DFT results

CoSbS [P213] by PET-OMat-S+D3(BJ) (machine-learned potential) → enthalpy of formation -0.51 eV atom⁻¹
cubic AgNi7 [Fm-3m], neutral antisite Ag on the Ni sublattice (Ag_Ni) (next to 2 Ag and 10 Ni), 32 atoms per supercell by PBEsol → D(E) averaged from about 0.4 eV below to about 0.4 eV above EF 1.505 states/eV per atom, spin polarization near the Fermi level -56.30 %, net spin magnetic moment per cell 14.12 μ_B, maximum spin magnetic moment on a single atom 0.590 μ_B
cubic ordered Hf0.75Ti0.25N [Pm-3m] by r2SCAN → D(E) averaged from about 0.4 eV below to about 0.4 eV above EF 0.358 states/eV per atom
hexagonal MoTe4Ti [P-6m2], Sb incorporated on the Te sublattice (Sb_Te) (next to 3 Mo), doped with 25% antimony by r²SCAN+rVV10 → D(E) averaged from about 0.4 eV below to about 0.4 eV above EF 0.707 states/eV per atom
GeSi2C2Sn [Cm], (010) surface, 5.2 Å film by PBEsol → average nearest-neighbor distance 1.982 Å, extent of the slab's atomic coordinates along the surface normal 4.570 Å, shortest nearest-neighbor distance 1.780 Å
gray tin (Sn), (1 1 1) surface, 11.3 Å thick hydrogen-passivated film by PBEsol → E_vac − E_CBM 4.50 eV
cubic ordered Na0.75Li0.25I [P-43m], Cd incorporated on the Li sublattice (Cd_Li), substituted fraction x = 1/4 by PBEsol+D3(BJ) → net spin magnetic moment per cell 1 μ_B, maximum spin magnetic moment on a single atom 0.440 μ_B
cubic ordered LiBr0.75Cl0.25 [Pm-3m] by PBE → mixing energy relative to LiBr and LiCl in the Fm-3m structure 11.47 meV/atom
Al3InN4 [P3m1] by PBE (remark: doubtful: the cell and its end members may not have kept one structure) → mixing energy relative to AlN and InN in the P63mc structure 89.52 meV/atom
cubic CdF2, (1 1 1) surface, thickness t = 6.2 Å by PBEsol → surface energy 0.39 J/m^2
orthorhombic ordered W0.5Mo0.5Te2 [Pmmn] by rev-vdW-DF2 → cell length a 3.550 Å, lattice parameter b 14.10 Å, cell length c 6.150 Å, ρ 8.526 g/cm3, average nearest-neighbor distance 2.740 Å, mean interlayer spacing ⟨d⟩ 7.050 Å
rock-salt CNb, neutral interstitial N atom (N_i), C-rich limit, 54-atom supercell by MACE-MPA-0 (machine-learned potential) → ΔEf 3.07 eV